Formula  System  Theory  Remark  Triple acceptor level (-2/-3) above E_v [eV]  Triple acceptor level (-2/-3) below E_c [eV]
m-hafnium oxide  point defect V_{Hf}, total magnetic moment 0 μB for q = -2 and 1 μB for q = -3, metastable configuration at q = -2  DD-r²SCAN  one charge is never the lowest (negative U)  1.95  4.63